Simulation summary

According to r2SCAN+rVV10 with HSE06 band edges, a vertical PtTeS/WS2 heterostructure of monolayers (remark: this method failed a lab check: barrier for holes) has a ΔE_v (WS2 relative to PtTeS) of 0.600 eV. At the r2SCAN+rVV10 with HSE06 band edges level, a vertical SiH/phosphorene heterostructure of monolayers (remark: this method failed a lab check: barrier for holes) shows a ΔE_v (phosphorene relative to SiH) of 0.139 eV.